DFT results

Bi-for-Te substitution in a freestanding 2H-phase MoTe2 monolayer | HSE06 (remark: such sites, shapes and spins missed their lab check) | shortest Bi–Mo interatomic distance at charge -1: 2.84 Å | QB(Bi) at q = -1: 0.00 e